First-principles data

Within DFT-PBEsol, a 5-atom Fe cluster on bare monoclinic HfO2(-111) (lowest form found, unreacted with the surface) (remark: the same calculation in r2SCAN+rVV10 missed its lab check) is found to have an energy per atom relative to the bulk metal of 1.85 eV, an average energy per atom needed to remove all atoms of the cluster from the surface to vacuum as free atoms of 3.80 eV and an E_3 + E_2 − EN (adsorbed clusters, N the total number of atoms) of 2.76 eV.